Simulation summary

## Sr/W co-substituted Pca2₁ HfO2 (Sr on 6.25% of cation sites, W on 6.25% of cation sites), zero pressure, one Hf28Sr2W2O64 SQS
r2SCAN+rVV10 results
mean Bader charge on Sr atoms: 1.59 e
mean Bader charge on Hf atoms: 2.73 e
mean Bader charge on W atoms: 3.13 e
mean Bader charge on O atoms: -1.34 e